First-principles data

amorphous HfO2 and amorphous SiO2 between TiN(001) electrodes with 1.7 more O per nm², O atom (bonded to 2 Hf at 2.09 to 2.31 Å, 1 Ti at 2.19 Å and 1 La at 2.34 Å; bonded to the added La; 2.1 Å into the amorphous HfO2 from the electrode's outer plane) at La on Hf's site (2.9 Å into the amorphous HfO2 from the electrode's outer plane) in a stack; LAK ΔSCF on r2SCAN geometries (remark: atoms' shifts narrowly missed their lab check; one small model of the interface; includes a wider rearrangement of the stack; the oxide's binding energies are probably too high); core-level O 1s binding energy (from the Fermi level, calibrated to one measured line): 530.63 eV
elementary step Ti(CH3CH(CH2)CH3)Cl3* → TiCl3* + CH3CH(CH2)CH3* over γ-TiAl(110) with Al termination; rev-vdW-DF2; Ti-C distance in the transition state (breaking bond): 3.80 Å; magnitude of the transition state's imaginary frequency (rigid slab): 32 cm-1; net Bader charge on the adsorbate in the transition state: -1.93 e; zero-point correction to the forward barrier: -0.06 eV
rutile-type TiO2–HfO2 superlattice with (110) interfaces, single-domain P-1 phase at 0 K, repeating sequence of 2 and 1 cation layers, strain clamped at the stress-free state, undistorted rutile axes with a ≤ b; r2SCAN+rVV10 with PBEsol's Born charges and ε∞ (remark: this method missed its lab check; the rutile cell can't hold a distortion that may lower it; undoped rutile TiO2 comes out much too soft); lowest principal static permittivity: 25.4; middle principal static permittivity: 59.7; highest principal static permittivity: 143
interstitial H in amorphous In-Ga-Zn oxide (In:Ga:Zn = 3:1:2); r²SCAN (remark: a learned potential made the glass; not checked against measurements; leaves out levels buried in the valence band; some of its traps are shallow in r2SCAN, and may ionise in a larger cell); standard deviation over sites of the filled Kohn-Sham defect level (charge -1, as a hydroxyl beside two trapped electrons): 0.27 eV
gaseous InHBr2⁻, doublet, anion of: dibromohydridoindium; ωB97X-D3(BJ); Hirshfeld charge on the In atom: 0.08 e; Hirshfeld charge on the H atom: -0.19 e; Hirshfeld charge on each Br atom: -0.45 e; Hirshfeld spin population on the In atom: 0.70; Hirshfeld spin population on the H atom: 0.13; Hirshfeld spin population on each Br atom: 0.09
NHN adsorbed on the Rh (111) facet; rev-vdW-DF2; shortest bond from adsorbate N to surface Rh: 1.93 Å; N-N bond length within the adsorbate: 1.25 Å; N-H bond length within the adsorbate: 1.03 Å
α-cristobalite SiO2(101) with 2.4 OSiMe3 and 2.4 OH per nm², C atom (in C3H6O2; bonded to 2 H and 2 C) of reacted EtCOOH (turned into C4H9O2 (with CH3 from the slab, on Si)), coverage 0.61 per nm²; PBEsol ΔSCF on r2SCAN+rVV10 geometries (remark: its lab check passed, but had no case like this; one of several forms of this termination; other products may be lower); core-level C 1s binding energy (from the vacuum level of the adsorbate-free surface, calibrated to one measured line): 289.43 eV
bare NiSi(010), in the setting Pnma, whose b is the shortest axis, surface Ni atom (bonded to 5 Si, and to Al of the adsorbate; 0.1 Å below the adsorbate-free surface's top heavy atom) beside reacted AlMe3 (split into C2H6Al (on Ni and Si) and CH3 (on Si)), coverage 0.89 per nm²; RPBE ΔSCF on r2SCAN+rVV10 geometries (remark: its lab check passed, but had no case like this; the thin slab distorts; the surface is metastable, as it has a lower form; other products may be lower); core-level Ni 2p3/2 binding-energy shift (relative to the substrate's own line): -0.57 eV
Cu2O(100) slab with 5.6 bridge-bonded OH per nm² (native Cu oxide model), reaction Ru(tmm)(CO)3 → Ru(tmm)(CO)2* + CO (Ru(tmm)(CO)3 = tricarbonyl(trimethylenemethane)ruthenium) at a full inhibitor layer of ethanol (bound by EtOH + OH* → C2H5O* + H2O; 5.6 per nm²), less one molecule per cell,, 10 Pa gas pressure, 1.43 nm² cell; transition-state theory on HSE06-D3(BJ)//r2SCAN+rVV10 (remark: not checked against measurements; with estimated vibrations); Arrhenius activation energy of the reaction from the adsorbed state (250 °C): 3.31 eV; log10 of the rate constant of the reaction from the adsorbed state in s⁻¹ (250 °C): -19.5; log10 of the reverse rate constant in s⁻¹ (250 °C): -1.9; Arrhenius activation energy of desorption of the gaseous product (250 °C): 0.97 eV; log10 of the rate constant of desorption of the gaseous product in s⁻¹ (250 °C): 6.4; log10 of the reaction probability per collision (250 °C): -31.6
monoclinic HfO2 (#14), P(O) center, at the O site with 3 Hf neighbors (average distance 2.08 Å), spin moment 1 μB in the 0 charge state and 0 μB in the -1 charge state; HSE (remark: one charge is never the lowest (negative U); the host also self-traps holes; such energies were too low in their lab check); vertical emission energy if radiative (hole capture at charge -1): 2.33 eV; vertical photoionization energy (hole release from charge 0): 4.24 eV
amorphous InGaZnO4, O atom (bonded to 2 In and 2 Ga; 3.28 Å from the defect) at an O vacancy (charge +2; the missing O was bonded to 1 In, 1 Ga and 2 Zn; nearest metals Zn at 1.9 Å, Ga at 2.1 Å, Zn at 2.5 Å, In at 3.0 Å and Ga at 3.1 Å); r²SCAN (remark: not checked against measurements; a learned potential made the glass; without the cell's charged background, about 0.2 eV higher per unit of positive charge; with the core hole its sign may differ); initial-state O 1s binding-energy shift (relative to its element's mean in the defect-free film): 0.03 eV; initial-state O 1s binding-energy shift (relative to the same atom without the defect): 0.20 eV
adsorbed CHOH on Ru(0001) with preadsorbed CO at 9.8 per nm², simulation cell of 1.02 nm² in the surface plane; optB88-vdW//rev-vdW-DF2 (remark: the same calculation in rev-vdW-DF2 missed its lab check on clean surfaces); formation energy (against CH4(g), H2O(g) and H2(g)): 0.93 eV
neutral aqueous hydrolysis of TiF3–OTi(OH)3 (a cluster mimicking TiO2) at the Ti–O bond, hydrolysis in pure water, 3 additional explicit water molecules; B3LYP-D4/C-PCM (remark: this method missed its lab check; the metal has fewer neighbors than in many solids, so may react far more easily than its film; the metal may hold too few waters; ωB97M-V's barriers on metals are below measured ones; forms with a further bridge, which can be much lower, were left out); Gibbs energy rise at 25 °C (between the two points that set ωB97M-V's barrier): 48.7 kJ/mol
aluminum and phosphorus co-doped Hf0.5Zr0.5O2, monoclinic P21/c polymorph, 9.38% and 9.38% of cation sites respectively, fully relaxed, single Hf13Zr13Al3P3O64 SQS; r2SCAN+rVV10; mean Born effective charge of Al: 3.36 e; mean Born effective charge of Hf: 5.13 e; mean Born effective charge of Zr: 5.17 e; mean Born effective charge of P: 4.09 e; mean Born effective charge of O: -2.44 e
first transition state in the aqueous cleavage of the Si-N bond of SiF2-NH in the ring SiF2NH(SiH2NH)2 (a cluster model of silicon nitride) by water, 3 further explicit waters, in pure water, associative path; at this point: Si-O forms; ωB97M-V/SMD//B3LYP-D4; Si-N Wiberg bond order (bond to the leaving group): 0.77; intrinsic atomic orbital charge on the central Si: 1.92 e; intrinsic atomic orbital charge on the leaving N: -1.19 e; Si-O Wiberg bond order (forming bond): 0.16
gas-phase reaction Ga(SH)3 → Ga(SH)2 + SH; a collision-limit estimate on r2SCAN-D4//PBE0-D3(BJ) (remark: not checked against measurements); log10 of an upper bound on the high-pressure rate constant in s⁻¹ (200 °C): -18.1; log10 of an upper bound on the high-pressure rate constant in s⁻¹ (300 °C): -11.8; log10 of an upper bound on the high-pressure rate constant in s⁻¹ (400 °C): -7.4